Q: What does r2SCAN+rVV10 give for Ba₃LaZr₂Ti₂N₈ (Pm, no. 6)?
A: The contrast of the reflectance between polarisations at 1550 nm is 52 points.

Q: What does r²SCAN give for Nb₂ON₂F (C2/m, no. 12)?
A: The volume is 13.6 Å³/atom.